Simulation summary

ωB97X-D3(BJ) predicts that gaseous Te(NEt2)(OH)⁺ (doublet, cation of: (diethylamido)(hydroxo)tellurium) (remark: the ion is at best metastable) has an internuclear separation R(Te–N) of 1.957 Å, an internuclear separation R(Te–O) of 1.907 Å and a θ_N-Te-O of 95 degrees.